First-principles data

Crystal, Symmetry, System, Method, Remark, Formation energy [eV]
V3N2, "R-3c, #167", "neutral N vacancy, V-rich limit, 40-atom supercell", hybrid DFT (HSE06), doubtful: it includes the strain energy of another functional's geometry, -0.36
Ag2CrO2, "P-3m1, #164", "neutral Cr vacancy, 35 atoms per supercell, pure elements as reference", r2SCAN+rVV10, doubtful: it includes the strain energy of another functional's geometry, 5.99
Fe3Co4Pt, "I4/mmm, #139", "neutral antisite Fe on the Co sublattice, 32 atoms per supercell, pure elements as reference", MACE-MPA-0 (machine-learned potential), -, -0.02
La6AsP2Te3, P-1, "neutral P interstitial, 36-atom cell, from the pure elements", DFT (PBEsol), -, 1.41
K2Li3Br5, "C2/m, #12", "neutral F interstitial defect, 30 atoms per supercell, pure elements as reference", hybrid DFT (HSE06), doubtful: it includes the strain energy of another functional's geometry, -1.22
Cs2NbCl4I2, "I4/mmm, #139", "neutral I vacancy, 36 atoms per supercell, pure elements as reference", r2SCAN+SOC, doubtful: it includes the strain energy of another functional's geometry, 2.22
TiPt4S3Se7, "P3m1, #156", "neutral antisite Se on the Pt sublattice (site 1 of 4), 45 atoms per supercell, pure elements as reference", r2SCAN+D3(BJ), -, 1.90
MgPb2S2Se, P3m1, "neutral S vacancy (next to 6 Pb), 24-atom cell, from the pure elements", DFT (r2SCAN), -, 2.41
VNbCSn, "P-3m1, #164", "neutral C vacancy (next to 6 V), 32 atoms per supercell, pure elements as reference", AM05, doubtful: it includes the strain energy of another functional's geometry, 2.29
TaNbV2O10, "P1, #1", "neutral O vacancy (site 7 of 10), 28 atoms per supercell, pure elements as reference", DFT (PBEsol), doubtful: it relaxed to a cell whose proportions differ from the given one's by over 8%, 1.82
InAl3N3P, Pm, "neutral P vacancy, 32-atom cell, from the pure elements", hybrid DFT (HSE06), doubtful: it includes the strain energy of another functional's geometry, 3.07
NaMg2AlS4, "I-42m, #121", "neutral antisite Mg on the Na sublattice, 64 atoms per supercell, pure elements as reference", DFT (r2SCAN), doubtful, 1.99
Ti2CuAl, P3m1, "neutral Ti vacancy (site 4 of 4), 32-atom cell, from the pure elements", PET-MAD-S 1.6 (machine-learned potential), -, 1.30
Mn2Ni9Sb, "P4/mmm, #123", "neutral Ni vacancy (site 3 of 4), 48 atoms per supercell, pure elements as reference", SevenNet-l3i5 (machine-learned potential), -, 1.43
GaAl3P2As2, "Cmm2, #35", "neutral P vacancy, 32 atoms per supercell, pure elements as reference", PET-OMat-S+D3(BJ) (machine-learned potential), -, 3.77
Ti3Pt3GeSi2, "Imm2, #44", "neutral Ti vacancy (site 1 of 2), 36 atoms per supercell, pure elements as reference", DFT (PBEsol), -, 4.44